First-principles data

With DFT-LDA, we obtain for a neutral Ca antisite on the Mg site ($\mathrm{Ca_{Mg}}$) (site 3 of 3) in CaMg$_5$Sc$_4$ (P4/mmm) (cell size N$_{atoms}$ = 40) a density of electronic states g(E) within roughly 0.4 eV on either side of the Fermi level of 1.128 states/eV per atom.
With DFT (PBEsol), we obtain for Ta3Cu2 (Fmmm) (remark: doubtful: it relaxed to a cell whose proportions differ from the given one's by over 8%) a mean atomic volume of 15.3 Å^3/atom.
Calculations on the (001) facet of CsBeF$_3$ (P2$_1$2$_1$2$_1$) (film 19.4 angstroms in thickness) with HISS yield an E$_{vac}$ − E$_{VBM}$ of 9.58 eV.
With r2SCAN meta-GGA, we obtain for P substituting for S (next to 3 Ba and 3 Pb) in BaPb2S3 (P-3m1) (3.7% P) a calculated largest E$_g$ near the Fermi energy of 1.407 eV and a calculated energy separation between the highest filled and lowest empty states of 0.000 eV.
With WC, we obtain for the (101) facet of Cu$_2$SiSe$_4$ (I$\bar{4}$2m) (film 4.7 angstroms in thickness) an electron work function of 5.68 eV.
Calculations on MgAu$_2$Bi (P4/mmm) with PBEsol+D3 yield a calculated band-gap energy of 0.00 eV.
With r2SCAN meta-GGA, we obtain for the (110) facet of elpasolite-type Cs$_2$NaAlF$_6$ (film 6.1 angstroms in thickness) an E$_{vac}$ − E$_{VBM}$ of 7.26 eV.
With DFT (PBEsol), we obtain for the (010) facet of IrIn$_2$BiO$_8$ (Cmmm) (film 3.5 angstroms in thickness) (remark: not the ground state) an electron affinity χ of 5.61 eV.
With DFT (PBEsol), we obtain for barium hafnium sulfide (Cmcm) an E$_f$ of -1.82 eV atom⁻¹.
Calculations on a neutral vacancy on the Ga sublattice ($\mathrm{V_{Ga}}$) (site 1 of 4) in InGa$_4$N$_5$ (Cm) (cell size N$_{atoms}$ = 30) with PBEsol+D3(BJ) yield a calculated largest E$_g$ near the Fermi energy of 0.719 eV and a calculated energy separation between the highest filled and lowest empty states of 0.103 eV. In the lab, In0.20Ga0.80N (alloy, P63mc) shows a band gap of 2.4 eV (film, 298 K, n-type, corrected for Fermi energy using interpolated electron mass, resonant Raman scattering).
With HSE06 hybrid DFT, we obtain for Li$_3$Ba$_2$NbN$_4$ (C2/c) a minimum atomic pair distance r$_{min}$ of 1.942 angstrom.
Calculations on Hf$_5$ZrC$_3$O$_2$ (P1) with r2SCAN meta-GGA yield a mean atomic volume of 13.3 Å^3/atom.
Calculations on the (11$\bar{2}$0) facet of cadmium(II) sulfide (R3m) (film 10.3 angstroms in thickness) with mBEEF yield an E$_{vac}$ − E$_{VBM}$ of 6.45 eV. Measurements on CdS (P63mc) find an ionisation energy of 7.21 eV.
With DFT (PBEsol), we obtain for a neutral vacancy on the Ga sublattice ($\mathrm{V_{Ga}}$) (next to 2 N) in GaAlNP (Cm) (36-site supercell, all Δμ = 0 relative to the elemental phases) an E$_f$ of 2.90 eV.
With HSE06 hybrid DFT, we obtain for the (10-10) surface of GdPt2In (P63/mmc) (3.9 Å film) (remark: doubtful) a near-E$_F$ spin polarization of 9.31 %.
Calculations on an Au substitutional on Sc ($\mathrm{Au_{Sc}}$) in monoclinic wolframite scandium orthoniobate (1 of 4 replaced) with r2SCAN+D3(BJ) yield a total spin moment per cell of 2 μ_B and a largest local spin magnetic moment μ$_{spin}$ of 0.917 μ_B.
Calculations on a neutral vacancy on the Zr sublattice ($\mathrm{V_{Zr}}$) in Zr$_3$TiNb$_3$N$_8$ (R$\bar{3}$m) (30-site supercell, all Δμ = 0 relative to the elemental phases) with MACE-MPA-0 (machine-learned potential) yield an E$_f$ of 3.20 eV.
Calculations on a neutral vacancy on the In sublattice ($\mathrm{V_{In}}$) in Sc$_3$CoIn$_2$ (P4/mmm) (cell size N$_{atoms}$ = 24) with r2SCAN meta-GGA yield a density of electronic states g(E) within roughly 0.4 eV on either side of the Fermi level of 0.469 states/eV per atom, a near-E$_F$ spin polarization of -2.07 %, a total spin moment per cell of 1.846 μ_B and a largest local spin magnetic moment μ$_{spin}$ of 1.591 μ_B.
With DFT (PBEsol), we obtain for BaLa3S4 (Cmmm) a cell length a of 8.394 angstrom, a length of lattice vector b of 11.82 angstrom, a length of lattice vector c of 4.163 angstrom, a volumetric mass density of 5.484 g/cm3, a ⟨d$_{NN}$⟩ of 2.915 angstrom and a mean S–neighbor distance (6 nearest neighbors) of 2.957 angstrom.
With HSE06 hybrid DFT, we obtain for K2PtCl6-type rubidium hexachlorotitanate(IV) a calculated band-gap energy of 3.60 eV.
With DFT-LDA, we obtain for In substituting for Ca in orthorhombic CaTiO3 (Pnma) (1 in 8) a calculated largest E$_g$ near the Fermi energy of 2.526 eV and a calculated energy separation between the highest filled and lowest empty states of 0.000 eV. In the lab, undoped CaTiO3 (perovskite, Pnma) shows a band gap of 3.5 eV (approximate).
Calculations on a P substitutional on O ($\mathrm{P_{O}}$) (2-fold site) in indium orthovanadate-V (3.12% P-doped) with DFT (PBEsol) yield a total spin moment per cell of 1 μ_B and a largest local spin magnetic moment μ$_{spin}$ of 0.355 μ_B.
Calculations on the (10$\bar{1}$1) facet of Co$_2$Cu$_2$Al (R$\bar{3}$m) (film 8.8 angstroms in thickness) with HSE06 hybrid DFT (remark: doubtful: it includes the strain energy of another functional's geometry) yield a specific surface energy of -0.71 J/m2.
With HSE06 hybrid DFT, we obtain for germanium(IV) selenide (Fdd2) a calculated band-gap energy of 2.58 eV. When GeSe2 (amorphous) is measured, the optical gap is 2.18 eV (298 K, Tauc gap).
With HSE06 hybrid DFT, we obtain for CaPdF4 (I4/mcm) (remark: doubtful) a calculated largest E$_g$ near the Fermi energy of 3.394 eV.
Calculations on a neutral Cs vacancy in CsMg4As3 (P4/mmm) (32-atom cell) with r2SCAN meta-GGA yield an average outward displacement of the defect's nearest neighbors of -0.001 angstrom and a largest displacement of a host atom of 0.084 angstrom.
Calculations on the (101) facet of ZrTiSn (P4/nmm) (film 10.6 angstroms in thickness) with r2SCAN+SOC yield a density of electronic states g(E) within roughly 0.2 eV on either side of the Fermi level of 1.173 states/eV per atom.
With r2SCAN meta-GGA, we obtain for the (110) facet of CsKPdH$_2$ (I4mm) (film 6.0 angstroms in thickness) a specific surface energy of 0.18 J/m2.
With r2SCAN+rVV10, we obtain for the (010) facet of O′3-type Na$_3$SbCo$_2$O$_6$ (film 13.6 angstroms in thickness) (remark: doubtful: it includes the strain energy of another functional's geometry) a specific surface energy of 0.67 J/m2.
Calculations on a thin film exposing the (0001) face of Ca$_4$Pt$_2$Pd (about 8 Å thick, orientation given in the ordered crystal's axes, with magnesium in place of the outermost calcium) with DFT (PBEsol) yield an electron work function of 3.56 eV.
With HSE06 hybrid DFT, we obtain for a sheet of AlGeTe3 a density of electronic states g(E) within roughly 0.4 eV on either side of the Fermi level of 0.340 states/eV per atom.
With DFT (PBEsol), we obtain for the (010) surface of Pb4SnSe4Te (Cm) (8.7 Å film) an E$_{vac}$ − E$_{VBM}$ of 4.59 eV.